Simulation summary

r2SCAN+rVV10 run on a-SiO2 surface (4.1 OH·nm⁻²) after conversion of Mo(CO)6 to Mo(CO)5* with CO evolution, H2 adsorbed, 1.45 nm² cell (remark: one patch of a glass that a learned potential made; the slab has a lower form) finished: closest approach of the molecule's H to any surface Si atom = 3.43 Å, sum of the Bader net atomic charges over the adsorbed molecule = 0.00 e